DFT results

Q: What does r2SCAN, for the best-conducting or the mean polarisation give for NdAuGa3 (space group I4mm) (remark: above a zero of ε1 at 0.58 eV that is too damped to count)?
A: The energy of the lowest plasmon for the best-conducting or the mean polarisation is 13.61 eV.

Task: estimate the r2SCAN, for the best-conducting or the mean polarisation result for Fe4Al3Si (space group I4/mmm) (remark: above a zero of ε1 at 2.56 eV that is too damped to count).
Answer: energy of the lowest plasmon for the best-conducting or the mean polarisation 19.70 eV

Task: estimate the r2SCAN+rVV10, for the best-conducting or the mean polarisation result for Ni2N (space group P4/mmm) (remark: above a zero of ε1 at 1.53 eV that is too damped to count).
Answer: energy of the lowest plasmon for the best-conducting or the mean polarisation 10.86 eV

Q: What does r2SCAN+rVV10, for the best-conducting or the mean polarisation give for Ti8C3N4 (space group P4332) (remark: above a zero of ε1 at 0.42 eV that is too damped to count)?
A: The energy of the lowest plasmon for the best-conducting or the mean polarisation is 12.49 eV.